DFT results

| compound | system | functional | remark | result |
|---|---|---|---|---|
| bilayer of ZrSSe (Se-Zr-S from the bottom) on ZrSSe (S-Zr-Se from the bottom) sliding from AbC AcB to AbC BaC stacking | registry given bottom first, anions in caps | HSE06-D3(BJ) on r²SCAN+rVV10 geometries | not checked against measurements | change in the electrostatic potential step (vacuum above minus below) -124.8 mV; switchable 2D polarization (half the magnitude of the change in the vertical dipole per area) 0.553 pC/m |
| a bilayer of ZrSSe (Se-Zr-S from the bottom) on PtSe2 sliding from AbC AbC to AbC BcA stacking | sites lettered from the bottom, anions in capitals, strained to a common lattice | LDA | not checked against measurements; rough, as the gap is nearly or fully closed | change in the electrostatic potential step (vacuum above minus below) -18.3 mV; switchable 2D polarization (half the magnitude of the change in the vertical dipole per area) 0.081 pC/m; sliding barrier (out of AbC AbC stacking) 58.80 meV per unit cell; sliding barrier per area (out of AbC AbC stacking) 5.046 meV/Å²; sliding barrier (out of AbC BcA stacking) 3.79 meV per unit cell; peak interlayer shear stress (out of AbC AbC stacking) 1010 MPa |